Computed values

Within r2SCAN, for the best-conducting or the mean polarisation, Mg$_3$Ga$_9$O$_{16}$ (P$\bar{4}$m2) is found to have an interband onset energy (interband ε₂ = 1, best-conducting or average polarisation) of 1.04 eV and a lowest plasmon energy (best-conducting or mean polarization) of 1.06 eV.
tetragonal tungsten bronze Ba$_3$Ta$_5$O$_{15}$ was studied in r2SCAN, for the best-conducting or the mean polarisation, where its interband onset energy (interband ε₂ = 1, best-conducting or average polarisation) equals 4.21 eV and its lowest plasmon energy (best-conducting or mean polarization) equals 1.53 eV.
BaNbO$_3$ (P23) was studied in r2SCAN, for the best-conducting or the mean polarisation, where its interband onset energy (interband ε₂ = 1, best-conducting or average polarisation) equals 0.48 eV.
K2AgAu (Pmma) was studied in r2SCAN+rVV10, for the best-conducting or the mean polarisation, where its interband onset energy (interband ε₂ = 1, best-conducting or average polarisation) equals 0.31 eV.
Mg13GeO12 (R-3m) was studied in r2SCAN, for the best-conducting or the mean polarisation, where its interband onset energy (interband ε₂ = 1, best-conducting or average polarisation) equals 1.79 eV and its lowest plasmon energy (best-conducting or mean polarization) equals 1.69 eV.
ZnSb$_3$O$_8$ (P$\bar{4}$2$_1$m) was studied in r2SCAN, for the best-conducting or the mean polarisation, where its interband onset energy (interband ε₂ = 1, best-conducting or average polarisation) equals 1.22 eV and its lowest plasmon energy (best-conducting or mean polarization) equals 1.07 eV.
Within r2SCAN+rVV10, for the best-conducting or the mean polarisation, Ca$_2$YN$_2$ (R$\bar{3}$m) is found to have an interband onset energy (interband ε₂ = 1, best-conducting or average polarisation) of 1.88 eV and a lowest plasmon energy (best-conducting or mean polarization) of 1.17 eV.
Within r2SCAN, for the best-conducting or the mean polarisation, Y$_3$Cu$_2$O$_6$ (I4/mmm) is found to have an interband onset energy (interband ε₂ = 1, best-conducting or average polarisation) of 2.49 eV and a lowest plasmon energy (best-conducting or mean polarization) of 1.61 eV.
Mg$_2$ScS$_3$ (P$\bar{3}$m1) was studied in r2SCAN+rVV10, for the best-conducting or the mean polarisation, where its interband onset energy (interband ε₂ = 1, best-conducting or average polarisation) equals 1.74 eV and its lowest plasmon energy (best-conducting or mean polarization) equals 1.51 eV.
Within r2SCAN+rVV10, for the best-conducting or the mean polarisation, BaLaSn2O6 (R32) is found to have an interband onset energy (interband ε₂ = 1, best-conducting or average polarisation) of 0.84 eV and a lowest plasmon energy (best-conducting or mean polarization) of 1.70 eV.
Within r2SCAN, for the best-conducting or the mean polarisation, ZnIn5Sn2O12 (I212121) is found to have an interband onset energy (interband ε₂ = 1, best-conducting or average polarisation) of 4.46 eV and a lowest plasmon energy (best-conducting or mean polarization) of 1.46 eV.